Computed values

uncovered (0001) face of cobalt, surface Co atom (bonded to 9 Co, and to F of the adsorbate; level with the adsorbate-free surface's top heavy atom; one of 6 alike) beside reacted SF4 (split into F2S (on Co) and 2 × F (on Co)), coverage = 1.19/nm2 by r2SCAN+rVV10 (remark: other products may be lower) -> shortest bond length Co-Co 2.41 Å, longest bond length Co-Co 2.55 Å, bond length Co-F (to the adsorbate) 2.03 Å